crystal  space group  functional  remark  formation energy [eV per atom]
MgIn2SiN4  I-42m  PBEsol  -  -0.59
Ba3La  I4/mmm, no. 139  MACE-MPA-0 (machine-learned potential)  -  0.17
Al3BPAsSb2  Amm2, no. 38  PBEsol+D3(BJ)-ATM  -  0.08
Ba2CuZnGa2  P-6m2, no. 187  LDA+SOC  doubtful: it includes the strain energy of another functional's geometry  -0.23
Ba4Co2Ag2CN  I4/mmm, no. 139  LDA  doubtful: it includes the strain energy of another functional's geometry  -0.19
AgMg2GaSe4  I-42m, no. 121  optB88-vdW  doubtful: it includes the strain energy of another functional's geometry  -0.88
W2Nb2Ge3Si5  P4mm, no. 99  PBEsol  -  -0.38
Cs2TeCl4Br2  I4/mmm, no. 139  mBEEF  -  -1.49